First-principles data

* TaMnSe5 in P21/m, -0.75% uniaxial strain along [010]: r2SCAN+rVV10 (remark: not the ground state) net magnetization 0.55 μ_B/atom
* Ti2CoN2 in No. 139: PBEsol average DOS within approximately ±0.2 eV of the Fermi level 0.354 states/eV per atom, spin polarisation of the electronic states near the Fermi level 40.38 %
* CaAu4In2 in No. 139, (100) plane strained biaxially by -3%, remaining dimensions unchanged: PET-OMat-S (machine-learned potential) ΔE vs. the undeformed cell 21.23 meV atom⁻¹, average in-plane stress (tensile positive) -5.822 GPa
* ScTi3Co8 in R3m: r²SCAN volume per atom 12.1 Å^3/atom
* LaHf in No. 221: PBEsol second-order elastic constant C11 54.31 GPa, second-order elastic constant C12 60.13 GPa, second-order elastic constant C44 39.13 GPa
* MgCd2ZnSe4 in No. 111: r²SCAN (remark: without LO-TO splitting) highest-frequency Γ mode without LO–TO splitting 285 cm-1
* SrTi2HfO6 in No. 123, at 2 gigapascals: r²SCAN cell parameter a 3.866 Å, lattice constant c 7.627 Å, ρ_calc 6.670 g cm⁻³, average nearest-neighbor distance 2.056 Å, shortest Sr–neighbor distance in the first coordination shell 2.734 Å, longest Sr bond length in the first coordination shell 2.896 Å
* TaNbSbO7F in No. 38: r²SCAN E_f -2.64 eV per atom
* Ti3Pb in Cmcm: r²SCAN E_f -0.13 eV per atom
* C6H16O14 in No. 2: HSE06+D3 theoretical lowest direct band-gap energy E_dir 7.151 eV
* Li5SbO4 in No. 12: MACE-MPA-0 (machine-learned potential) GH 42.56 GPa, modulus of elasticity (Hill average) 105.4 GPa, νH 0.238, speed of sound (longitudinal, polycrystalline) 6.212 km s⁻¹, polycrystalline transverse sound velocity 3.643 km s⁻¹, elastic Debye temperature θD 534.0 K
* NiAl2 in No. 12, (100) in-plane biaxial strain of +1.5%: r²SCAN volume per atom 13.5 Å^3/atom